Calculated properties

Task: estimate the LDA result for ordered Sc0.4In0.6N (11-20) in R3m (5.2 Å thick film).
Answer: valence band maximum below the vacuum level 4.72 eV

Task: estimate the r2SCAN+D3(BJ) result for the (100) surface of MgZn2Se3 in I-4m2 (8.1 Å film).
Answer: γ_surf 0.58 J/m^2

Task: estimate the r2SCAN result for Pt1 Te2 Ti6 in P-62m.
Answer: a-axis length 7.251 Å and unit cell dimension c 3.572 Å

Task: estimate the mBJ result for a Si dopant on a P site (Si_P) (site 1 of 2) in ordered AlP0.5As0.25Sb0.25 in I-4 (substituted fraction x = 1/8).
Answer: calculated energy separation between the highest filled and lowest empty states 0.000 eV